H-terminated Si(001)-(2×1) stepped surface whose SB step edges are not rebonded, reaction Si2H6(g) + H* → SiH3* + SiH4(g) (exchange with a surface group; the molecule's Si atom gives one of its own H atoms to the leaving group, and takes the surface's) at a surface Si atom at a step's edge, 4.73 nm² slab cell; transition-state theory on RPBE//r2SCAN+rVV10 (remark: not checked against measurements); lg(r/s⁻¹) per free surface site, gas → TS, 1 Torr, 400 °C -12.8; lg(r/s⁻¹) per free surface site, gas → TS, 1 Torr, 600 °C -9.3; lg(r/s⁻¹) per free surface site, gas → TS, 1 Torr, 800 °C -7.0; lg(r/s⁻¹) per free surface site, gas → TS, 1 Torr, 1000 °C -5.4
α-cristobalite SiO2(101) surface with 4.9 single silanols/nm², etch step (*O)2Si(OH)2 + H2O(g) → (*O)Si(OH)3 + *OH (H2O breaking the Si-O back bond; once the site has reacted with 1 H2O), periodic slab with a lateral area of 1.63 nm²; transition-state theory on HSE06-D3(BJ)//r2SCAN+rVV10 (remark: r2SCAN+rVV10 missed its lab check on barriers; a higher saddle may lie on the way); common logarithm of the rate in s⁻¹ per empty site for crossing the barrier from the gas at 1 Torr and 250 °C -6.1; common logarithm of the rate in s⁻¹ per empty site for crossing the barrier from the gas at 1 Torr and 600 °C -3.1; log base 10 of the per-second reaction rate constant of the adsorbed species at 25 °C -11.8; log base 10 of the per-second reaction rate constant of the adsorbed species at 250 °C -1.6; log base 10 of the per-second reaction rate constant of the adsorbed species at 600 °C 3.7
hydrogen-covered Si(001) with a (2×1) reconstruction, reaction GeH3SiH3(g) + H* → SiH3* + GeH4(g) (exchange with a surface group; the two bonds swap partners) at a surface Ge atom next to Ge, periodic cell with a 2.36 nm² cross section; transition-state theory on HSE06-D3(BJ)//r2SCAN+rVV10 (remark: not checked against measurements); log_10 r for barrier crossing from the gas phase (r in s⁻¹ per unoccupied site, p = 1 Torr, T = 400 °C) -10.7; log_10 r for barrier crossing from the gas phase (r in s⁻¹ per unoccupied site, p = 1 Torr, T = 600 °C) -7.5; log_10 r for barrier crossing from the gas phase (r in s⁻¹ per unoccupied site, p = 1 Torr, T = 800 °C) -5.5; log_10 r for barrier crossing from the gas phase (r in s⁻¹ per unoccupied site, p = 1 Torr, T = 1000 °C) -4.1; base-10 log of the elementary-step rate constant, in s⁻¹, from the adsorbed initial state at 400 °C -3.2; base-10 log of the elementary-step rate constant, in s⁻¹, from the adsorbed initial state at 600 °C 0.6
Ge(110) surface with its remaining dangling bonds terminated by H, reaction Si3H8(g) → Si2H5* + SiH3* (dissociative adsorption) at two bonded surface atoms (bare Ge and bare Ge), 1.36 nm² slab cell; transition-state theory on HSE06-D3(BJ)//r2SCAN+rVV10 with a ωB97M-V cluster correction (remark: r2SCAN+rVV10 missed its lab check on barriers); lg(r/s⁻¹) per free surface site, gas → TS, 1 Torr, 300 °C -2.8; lg(r/s⁻¹) per free surface site, gas → TS, 1 Torr, 400 °C -2.4; lg(r/s⁻¹) per free surface site, gas → TS, 1 Torr, 500 °C -2.0; log10[k(300 °C)/s⁻¹], starting from the adsorbed state 3.6; log10[k(400 °C)/s⁻¹], starting from the adsorbed state 4.8; log10[k(500 °C)/s⁻¹], starting from the adsorbed state 5.7